Calculated properties

Crystal; Symmetry; Method; Reflectance (450 nm) [%]; Reflectance (550 nm) [%]; Reflectance (633 nm) [%]; Reflectance (650 nm) [%]
Mn2USi2; I4/mmm, No. 139; r²SCAN; 44; 49; 53; 53
Cu3SiO4; I-42m, No. 121; r²SCAN; 9; 7; 7; 7